Q: What does DFT (PBE) give for Ga3PAs2 [I-4m2]?
A: The atomic volume is 22.7 A^3/atom.

Q: What does DFT (PBE) give for Pd [Fm-3m] (remark: doubtful)?
A: The N(E) within ~0.4 eV of E_F is 1.623 states/eV per atom.

Task: estimate the BLYP+D3 result for a 2D sheet of InGaS2 (two layers, turned 180°, S over a hollow) (remark: doubtful).
Answer: valence band maximum below the vacuum level 5.95 eV

Task: estimate the optB88-vdW result for a 2D sheet of zirconium(IV) telluride (two layers, parallel, Te over a deeper Te).
Answer: WF 5.04 eV

Q: What does LAK give for hcp elemental magnesium [P63/mmc]?
A: The N(E) within ~0.4 eV of E_F is 0.346 states/eV per atom.

Q: What does MACE-MPA-0 (machine-learned potential) give for Pb2Sn2S2TeSe [Pmm2] (1 + 1 superlattice)?
A: The formation energy from the elements is -0.43 eV atom⁻¹.

Task: estimate the DFT (PBEsol) result for PtPdTe2Se2 [Pm].
Answer: N(E) within ~0.4 eV of E_F 0.392 states/eV per atom

Task: estimate the rev-vdW-DF2 result for a 2D sheet of MoSSe (two layers, parallel, S over a hollow) (remark: doubtful).
Answer: valence band maximum below the vacuum level 4.69 eV

Task: estimate the DFT (PBE) result for HfTiZr2N4 [P-6m2] (1 + 1 superlattice).
Answer: N(E) within ~0.4 eV of E_F 0.305 states/eV per atom

Task: estimate the r2SCAN meta-GGA result for InGa3P4 [Pmm2].
Answer: atomic volume 21.5 A^3/atom

Task: estimate the DFT (PBE) result for MnFeNi2Ge2 [P-3m1] (1 + 1 superlattice).
Answer: atomic volume 12.4 A^3/atom

Task: estimate the PET-OMat-S+D3(BJ) (machine-learned potential) result for MoWS3Se [P3m1] (1 + 1 superlattice).
Answer: atomic volume 18.1 A^3/atom